Calculations on the surface step MoOCl3* + Si* → MoOCl2* + SiCl* on an Mo(110) slab carrying 10.7 preadsorbed Si atoms per nm² (slab area 1.12 × 10⁻¹⁴ cm² per cell) with optB88-vdW//rev-vdW-DF2 (remark: the same calculation in rev-vdW-DF2 missed its lab check on clean surfaces' barriers; the surface itself rearranges) yield a transition-state energy relative to that on the clean surface, both referenced to the gas phase of 2.40 eV.
With RPBE//rev-vdW-DF2, we obtain for the reaction CH3CH2OH* → CH3CHOH* + H* on Ru(0001) precovered with 2.9 CH2CHCH2 per nm² (1.02 nm² cell) (remark: it binds differently on the clean surface) a transition-state energy relative to that on the clean surface, both referenced to the gas phase of 0.68 eV.
Calculations on the Rh(hfac)(CO)2* → Rh(hfac)(CO)* + CO* step on a rhodium(211) surface precovered with 11.2 boron atoms per nm² (1.78 nm² cell, hfac: hexafluoroacetylacetonate) with RPBE//rev-vdW-DF2 (remark: it binds differently on the clean surface) yield a transition-state energy relative to that on the clean surface, both referenced to the gas phase of 0.44 eV.
With r2SCAN+rVV10//rev-vdW-DF2, we obtain for the reaction Co(acac)3* → Co(CH3C(O)CHC(CH2)O)(acac)2* + H* on Si-terminated CoSi2(111) precovered with 2.0 acac per nm² (1.49 nm² cell, acac: acetylacetonate) (remark: the same calculation in rev-vdW-DF2 missed its lab check on clean surfaces' barriers; it binds differently on the clean surface) a transition-state energy relative to that on the clean surface, both referenced to the gas phase of 0.65 eV.
Calculations on the reaction SiH3Cl* → SiH2Cl* + H* on Si-terminated IrSi(011) (axes b < a < c) precovered with 5.1 F per nm² (slab area 1.57 × 10⁻¹⁴ cm² per cell) with optB88-vdW//rev-vdW-DF2 (remark: the same calculation in rev-vdW-DF2 missed its lab check on clean surfaces' barriers; the clean surface's value is doubtful) yield a transition-state energy relative to that on the clean surface, both referenced to the gas phase of -0.17 eV.
Calculations on the reaction MoBr4* + Si* → MoBr3* + SiBr* on Si-terminated tetragonal MoSi2(112) precovered with 16.9 Si per nm² (1.24 nm² cell) with RPBE//rev-vdW-DF2 (remark: the layer has a lower arrangement that the search missed; the surface itself rearranges; the layer rearranges into a lower form than its reference; the clean surface's value is doubtful) yield a transition-state energy relative to that on the clean surface, both referenced to the gas phase of -0.55 eV.
Calculations on the reaction Ni(iPr-amd)2* → Ni(iPr-amd)* + iPr-amd* on Al/Ni-terminated NiAl(110) precovered with 12.2 Al per nm² (1.64 nm² cell, iPr-amd: N,N'-diisopropylacetamidinate) with optB88-vdW//rev-vdW-DF2 (remark: the same calculation in rev-vdW-DF2 missed its lab check on clean surfaces' barriers; the saddle has no imaginary mode on a rigid slab; the surface itself rearranges; the clean surface was searched harder than the layer; it binds differently on the clean surface) yield a transition-state energy relative to that on the clean surface, both referenced to the gas phase of -1.48 eV.
Calculations on the reaction NbF5* → NbF4* + F* on Si-terminated NbSi2(10-12) precovered with 6.5 CH3 per nm² (1.53 nm² cell) with rev-vdW-DF2 (remark: this method missed its lab check on clean surfaces' barriers; the surface itself rearranges; the layer rearranges into a higher form than its reference, and a lower one may exist; may include a further rebuilding of the surface; only an estimate, as no saddle converged; it binds differently on the clean surface) yield a transition-state energy relative to that on the clean surface, both referenced to the gas phase of 1.31 eV.